Task: estimate the HSE06 hybrid DFT result for ZnSc2Au [#225].
Answer: N(E) within ~0.2 eV of EF 0.463 states/eV per atom and mean magnitude of the group velocity on the Fermi surface 6.470 10⁵ m/s

Task: estimate the MACE-MPA-0 (machine-learned potential) result for SrCaAuSb [#216].
Answer: formation enthalpy -0.91 eV atom⁻¹

Q: What does PET-OMat-S (machine-learned potential) give for Sn4S3Se [#12]?
A: The cell volume per atom is 25.7 Å3/atom.

Task: estimate the HSE06+D3 result for BiSeBr [#186] (+2.25% biaxial strain in the (0001) plane).
Answer: computed band-gap energy 1.89 eV
Measurements on unstrained BiSeBr (Pnma) find an optical gap of 1.54 eV (light polarised E perpendicular to c).

Q: What does PET-OMAD-S (machine-learned potential) give for Y2S2Se [#71]?
A: The incompressibility is 53 GPa.

Q: What does r2SCAN meta-GGA give for KTlAu4Nb2S8 [#6]?
A: The lowest optical-branch frequency at the BZ center (negative for an imaginary mode) is -30.96 1/cm.

Q: What does OFR2 give for La4Hg3Zn [#123] (at 8 GPa)?
A: The computed band-gap energy is 0.00 eV.

Q: What does r2SCAN+D3(BJ)-ATM give for SrS2O6 [R3]?
A: The formation enthalpy is -1.90 eV atom⁻¹.

Q: What does optB88-vdW give for RbLi2CuS2 [#139]?
A: The computed smallest valence-to-conduction band gap at the same k-point is 3.058 eV.

Q: What does v2-sregTM give for K2YBiTe4 [P2/m]?
A: The hole effective mass (harmonic mean over directions) is 0.633 m0.

Task: estimate the DFT (PBEsol) result for Hf3Nb5Ru4 [I4/mmm] (+2% uniaxial strain along [001]).
Answer: lowest optical-branch frequency at the BZ center (negative for an imaginary mode) 78.69 1/cm

Q: What does HSE06 hybrid DFT give for LaSc2Zn [#99]?
A: The N(E) within ~0.2 eV of EF is 1.188 states/eV per atom, the mean magnitude of the group velocity on the Fermi surface is 1.907 10⁵ m/s, the elastic constant C11 is 78.21 GPa, the elastic constant C12 is 24.26 GPa, the elastic constant C13 is 43.78 GPa and the elastic constant C33 is 66.83 GPa.

Q: What does DFT-LDA give for Sc2CoAg [#123] (at 3 GPa)?
A: The net spin moment is 0.06 Bohr magnetons per atom.

Task: estimate the DFT-LDA result for Sc6Ga2N [#225] (+1% biaxial strain in the (001) plane).
Answer: N(E) within ~0.2 eV of EF 0.863 states/eV per atom

Q: What does DFT (PBEsol) give for VW [#65]?
A: The N(E) within ~0.2 eV of EF is 0.896 states/eV per atom, the mean magnitude of the group velocity on the Fermi surface is 5.036 10⁵ m/s, the ħω_p (directional average) is 7.323 eV and the ρ × λ (directional average) is 5.839 10⁻¹⁶ Ω m².

Task: estimate the RS-DDH result for NaBaSF [#129] (+3.6% uniaxial strain along [001]).
Answer: computed smallest valence-to-conduction band gap at the same k-point 5.258 eV

Q: What does WC give for CdPtSn [#216]?
A: The N(E) within ~0.2 eV of EF is 0.405 states/eV per atom and the mean magnitude of the group velocity on the Fermi surface is 10.41 10⁵ m/s.

Task: estimate the DFT (PBEsol) result for Mo2Ru [P-3m1] (remark: without LO-TO splitting).
Answer: highest-frequency Γ mode without LO–TO splitting 233 1/cm

Task: estimate the WC result for Ti3GaC [#63].
Answer: N(E) within ~0.4 eV of EF 0.697 states/eV per atom

Q: What does HSE06 hybrid DFT give for YZrPb [#129]?
A: The cell volume per atom is 26.8 Å3/atom.

Q: What does HSE06 hybrid DFT give for ZrAuIn2 [#123]?
A: The lowest optical-branch frequency at the BZ center (negative for an imaginary mode) is 57.14 1/cm.

Q: What does r2SCAN meta-GGA give for Na2InGaSe4 [I-4] (at 1.5 GPa)?
A: The cell volume per atom is 26.7 Å3/atom.

Task: estimate the CHGNet 0.3.0 (machine-learned potential) result for Mg2LaHgP3 [P63/mmc] (+1.2% uniaxial strain along [11-20]) (remark: without LO-TO splitting).
Answer: highest-frequency Γ mode without LO–TO splitting 302 1/cm

Q: What does DFT (PBEsol) give for YHfIrZn [#216]?
A: The Debye temperature from elastic wave velocities is 170.0 K.